First-principles data

compound  space group  system  method  formation energy of a close antisite pair [eV]
B$_6$P  R-3m, No. 166  one boron and one phosphorus atom with their lattice sites swapped, charge: 0  r²SCAN  2.51
niobium iron nitride (Nb$_4$Fe$_2$N)  Fd-3m, No. 227  one iron and one niobium atom with their lattice sites swapped, charge: 0  r²SCAN  1.03